amorphous InGaZnO_x (In/Ga/Zn molar ratio 2/1/1), O atom (bonded to 2 In and 2 Ga; 2.60 Å from the defect) at an O vacancy (charge 0; the missing O was bonded to 2 Ga and 1 Zn; nearest metals Zn at 1.5 Å, Ga at 1.6 Å, Ga at 2.3 Å, Ga at 2.5 Å and Ga at 3.4 Å)
functional: r²SCAN
remark: such values missed their lab check; a learned potential made the glass
electric quadrupole coupling constant C_Q of the O-17 nucleus: -2.11 MHz
quadrupolar asymmetry parameter ηQ: 0.81